Calculated properties

ScInO3 (space group R32), +3% biaxial strain in the (0001) plane, other dimensions held by optB86b-vdW => average electron effective mass 0.34 m0
ordered Sc₀.₅Al₀.₂₅In₀.₂₅N (space group Pmm2, No. 25), -0.8% equibiaxial strain in (001) by GGA-PBEsol => average electron effective mass 0.54 m0
diarsenic tritelluride, two-dimensional structure, +4.8% in-plane biaxial strain by r²SCAN => average electron effective mass 0.13 m0
Hf₂ZrS₆ (space group C2/m, No. 12), +1% equibiaxial strain in (001) by DFT-LDA (remark: doubtful) => average electron effective mass 0.59 m0